Simulation summary

AlInGaAs$_3$ (Cc, #9) was studied in r2SCAN meta-GGA (remark: doubtful: it includes the strain energy of another functional's geometry), where its mixing enthalpy with respect to Imm2 In$_2$GaAs$_3$ and Imm2 Al$_2$GaAs$_3$ equals 1.666 meV per atom.